Within DFT-PBEsol, the Y₄SeS₂ (101̄1) surface (R3̄m, No. 166) (6.6 Å thin film) is found to have a DOS within ~0.2 eV of EF of 0.944 states/eV per atom.
Within PET-OMAD-S+D3(BJ) (machine-learned potential), the neutral In vacancy (site 2 of 4) in In₆NAs₅ (Cm, No. 8) (36-atom cell, μi = μi(pure element)) is found to have a formation energy of 2.89 eV.
the vanadium(II) oxide (100) surface (P4/nmm, No. 129) (4.2 Å thin film) was studied in DFT-PBEsol, where its E_vac − EF equals 3.56 eV.
Within DFT-r2SCAN, neutral antisite Cr on the Ta sublattice (site 1 of 2) in Ta₃CrTi₂C₆ (C2/m, No. 12) (24-atom supercell) is found to have a DOS within ~0.4 eV of EF of 0.250 states/eV per atom, a spin polarisation near the Fermi level of 7.12 %, a total spin magnetic moment of the cell of 6.829 μB and a largest single-site spin moment (m_max) of 2.414 μB.
Within DFT-PBEsol, Hf at the Ta position in TaBa₃NaO₆ (R3̄c, No. 167) (on 1 of 4 sublattice sites) is found to have a total spin magnetic moment of the cell of 1 μB and a largest single-site spin moment (m_max) of 0.088 μB.
the CuPtZr₄ (110) surface (P4/mmm, No. 123) (4.6 Å thin film) was studied in DFT-r2SCAN, where its E_vac − EF equals 3.82 eV.
Within PBEsol+SOC, the UAsTe (100) surface (P4/nmm, No. 129) (6.1 Å thin film) is found to have a magnetization M of 0.67 Bohr magnetons per atom.
ZrHfN (P2/m, No. 10) was studied in OFR2, where its DOS within ~0.4 eV of EF equals 0.676 states/eV per atom and its ΔE_mix vs. P3̄m1 Hf₂N and P3̄m1 Zr₂N equals -0.921 meV atom⁻¹.
The (100) surface of CdSeO4 (Pmn21) (13.1 Å film) was studied in DFT-r2SCAN, where its electron affinity equals 5.49 eV.
The neutral vanadium vacancy (6-fold site) in C14 V₂Ta (36-atom supercell) was studied in DFT-r2SCAN, where its DOS within ~0.4 eV of EF equals 1.004 states/eV per atom.
Within DFT-r2SCAN, a neutral La-on-Cu antisite in LaPt3Cu2 (P6/mmm) (36-atom cell) is found to have a DOS within ~0.4 eV of EF of 0.442 states/eV per atom.
Within DFT-PBEsol, neutral antisite P on the As sublattice in In₃P₂As (P6₃mc, No. 186) (36-atom cell, μi = μi(pure element)) is found to have a formation energy of -0.06 eV.
Within HSE12, CsSrSbBr6 (P312) is found to have a calculated energy gap of 4.15 eV.
Within TM, Nb at the Zr position (site 1 of 2) in NiZrSi (Imm2, No. 44) (on 1 of 8 sublattice sites) is found to have a DOS within ~0.4 eV of EF of 0.567 states/eV per atom.
Within DFT-r2SCAN, the Mo₃Ta₄ (100) surface (C2/m, No. 12) (15.2 Å thin film) is found to have an E_vac − EF of 4.11 eV.
Within OFR2, Pd3NiSb8 (R-3) (remark: doubtful: it includes the strain energy of another functional's geometry) is found to have an enthalpy of formation of -0.31 eV/atom.